Simulation summary

[PBEsol] monoclinic Sn5S4Te (C2/m): volume = 25.0 Å³/atom
[PBEsol] MgBeHg2Te4 (I-42m): volume = 30.5 Å³/atom
[r²SCAN] tetragonal Hg2Cd3Te5 (I-4m2): volume = 35.4 Å³/atom
[TM] Cs3PS3 (R3m), +1.5% uniaxial strain along [1-100]: volume = 32.7 Å³/atom